Calculated properties

Within r2SCAN meta-GGA, Cs5CuO2Te (P4/mmm) (at 1.5 GPa) is found to have a change in volume of -6.315 %.